Calculated properties

r2SCAN+rVV10//rev-vdW-DF2 predicts that CH2CHCCH/Ir(211) (remark: the same calculation in rev-vdW-DF2 missed its lab check on binding energies) has a harmonic free energy of adsorption at 10 Pa and 200 °C of -3.29 eV, a harmonic free energy of adsorption at 10 Pa and 300 °C of -2.97 eV and a harmonic free energy of adsorption at 10 Pa and 400 °C of -2.66 eV.
rev-vdW-DF2 predicts that H2(ads) on NiSi(111) with Ni/Si termination (remark: this method missed its lab check on binding energies) has a harmonic free energy of adsorption at 10 Pa and 200 °C of 0.58 eV, a harmonic free energy of adsorption at 10 Pa and 300 °C of 0.70 eV and a harmonic free energy of adsorption at 10 Pa and 400 °C of 0.82 eV.
r2SCAN+rVV10//rev-vdW-DF2 predicts that SiF4(ads) on hex. MoSi2(10-11) (Si-term.) (remark: the same calculation in rev-vdW-DF2 missed its lab check on binding energies) has a harmonic free energy of adsorption at 10 Pa and 200 °C of 0.81 eV, a harmonic free energy of adsorption at 10 Pa and 300 °C of 1.02 eV and a harmonic free energy of adsorption at 10 Pa and 400 °C of 1.23 eV.
rev-vdW-DF2 predicts that RuO4/RuAl(100) (Al-terminated) (remark: this method missed its lab check on binding energies; the surface itself rearranges) has a harmonic free energy of adsorption at 10 Pa and 200 °C of -6.47 eV, a harmonic free energy of adsorption at 10 Pa and 300 °C of -6.18 eV and a harmonic free energy of adsorption at 10 Pa and 400 °C of -5.90 eV.
rev-vdW-DF2 gives Co(EtCp)2 adsorbed on Si-terminated CoSi2(111) (remark: this method missed its lab check on binding energies) a harmonic free energy of adsorption at 10 Pa and 200 °C of -0.26 eV, a harmonic free energy of adsorption at 10 Pa and 300 °C of 0.05 eV and a harmonic free energy of adsorption at 10 Pa and 400 °C of 0.36 eV.
optB88-vdW//rev-vdW-DF2 gives AlHCl2(ads) on NiAl(110) with Al/Ni termination (remark: the same calculation in rev-vdW-DF2 missed its lab check on binding energies) a harmonic free energy of adsorption at 10 Pa and 200 °C of -0.58 eV, a harmonic free energy of adsorption at 10 Pa and 300 °C of -0.33 eV and a harmonic free energy of adsorption at 10 Pa and 400 °C of -0.08 eV.
optB88-vdW//rev-vdW-DF2 gives CH3NH2(ads) on Al3Sc(111) with Al/Sc termination (remark: the same calculation in rev-vdW-DF2 missed its lab check on binding energies) a harmonic free energy of adsorption at 10 Pa and 200 °C of 0.02 eV, a harmonic free energy of adsorption at 10 Pa and 300 °C of 0.26 eV and a harmonic free energy of adsorption at 10 Pa and 400 °C of 0.49 eV.
optB88-vdW//rev-vdW-DF2 predicts that WBr4/W(110) (remark: the same calculation in rev-vdW-DF2 missed its lab check on binding energies; some starts fell apart, so it may be short-lived) has a harmonic free energy of adsorption at 10 Pa and 200 °C of -4.20 eV, a harmonic free energy of adsorption at 10 Pa and 300 °C of -3.90 eV and a harmonic free energy of adsorption at 10 Pa and 400 °C of -3.61 eV.